A substitutional strontium impurity at the indium site (SrIn) in zincblende InP [F-43m, #216] (charge -1, no free-carrier scattering, 1e20 defects/cm³) was studied in PBEsol (partly with r²SCAN force constants) + T-matrix and Boltzmann transport (remark: the same calculation in r2SCAN missed its lab check on dopants that give free carriers; the defect's scattering is probably a little low), where its mean phonon-defect scattering rate at 0.5 THz (force-constant perturbation only) equals 0.48 ns⁻¹, its mean phonon-defect scattering rate at 1 THz (force-constant perturbation only) equals 200 ns⁻¹, its mean phonon-defect scattering rate at 1.5 THz (force-constant perturbation only) equals 77 ns⁻¹, its mean phonon-defect scattering rate at 2 THz (force-constant perturbation only) equals 54 ns⁻¹ and its mean phonon-defect scattering rate at 3 THz (force-constant perturbation only) equals 3.3 ns⁻¹.
Ir on C's site in 4H-SiC [P63mc] (4H polytype, quasi-cubic (k) C site, charge -1, Ir relaxed off the site, no free-carrier scattering, 1e20 defects/cm³) was studied in PBEsol (partly with r²SCAN force constants) + T-matrix and Boltzmann transport (remark: the same calculation in r2SCAN missed its lab check on dopants that give free carriers; the defect's scattering is probably a little low; from a small supercell, whose images affect the defect strongly), where its mean phonon-defect scattering rate at 2 THz (force-constant perturbation only) equals 0.30 ns⁻¹, its mean phonon-defect scattering rate at 3 THz (force-constant perturbation only) equals 1.8 ns⁻¹, its mean phonon-defect scattering rate at 4 THz (force-constant perturbation only) equals 7.0 ns⁻¹, its mean phonon-defect scattering rate at 6 THz (force-constant perturbation only) equals 83 ns⁻¹, its mean phonon-defect scattering rate at 8 THz (force-constant perturbation only) equals 130 ns⁻¹ and its mean phonon-defect scattering rate at 12 THz (force-constant perturbation only) equals 100 ns⁻¹.
A substitutional manganese impurity at the zinc site (MnZn) in GaInZnO4 [R3m, #160] (ordered model, charge +3, 2 unpaired electrons, no free-carrier scattering, 1e20 defects/cm³) was studied in HSE06 (partly with r²SCAN force constants) + T-matrix and Boltzmann transport (remark: the same calculation in r2SCAN missed its lab check on dopants that give free carriers; the defect's scattering is probably a little low; leaves out scattering by the defect's spin or reorientation; the real, disordered material conducts heat much less well), where its mean phonon-defect scattering rate at 0.5 THz (force-constant perturbation only) equals 0.17 ns⁻¹, its mean phonon-defect scattering rate at 1 THz (force-constant perturbation only) equals 4.6 ns⁻¹, its mean phonon-defect scattering rate at 1.5 THz (force-constant perturbation only) equals 55 ns⁻¹, its mean phonon-defect scattering rate at 2 THz (force-constant perturbation only) equals 170 ns⁻¹, its mean phonon-defect scattering rate at 3 THz (force-constant perturbation only) equals 89 ns⁻¹ and its mean phonon-defect scattering rate at 4 THz (force-constant perturbation only) equals 130 ns⁻¹.
Within HSE06 (partly with r²SCAN force constants) + T-matrix and Boltzmann transport, a substitutional cerium impurity at the zinc site (CeZn) in wurtzite ZnO (charge +2, no free-carrier scattering, 1e20 defects/cm³) (remark: the same calculation in r2SCAN missed its lab check on dopants that give free carriers; the defect's scattering is probably a little low; the longest shear waves are probably too slow) is found to have a mean phonon-defect scattering rate at 0.5 THz (force-constant perturbation only) of 0.69 ns⁻¹ and a mean phonon-defect scattering rate at 1 THz (force-constant perturbation only) of 8.8 ns⁻¹.